Calculated properties

rev-vdW-DF2 run on bond-breaking step MoO2Br2* → MoOBr2* + O* on bromine-precovered molybdenum (110), 5.3 Br nm⁻², slab area 1.12 × 10⁻¹⁴ cm² per cell (remark: the saddle has no imaginary mode on a rigid slab; the layer rearranges into a higher form than its reference, and a lower one may exist) finished: r(Mo···O) of the scissile bond in the transition structure = 2.94 Å, Q_ads^TS (Bader, net) = -2.24 e, zero-point vibrational energy correction to the forward reaction barrier = -0.01 eV
rev-vdW-DF2 run on the reaction MoON* → MoN* + O* on Mo/N-terminated β-Mo2N(001) finished: r(Mo···O) of the scissile bond in the transition structure = 2.59 Å, ν‡ (magnitude of the imaginary frequency, fixed slab) = 146 cm-1, Q_ads^TS (Bader, net) = -1.42 e, zero-point vibrational energy correction to the forward reaction barrier = -0.04 eV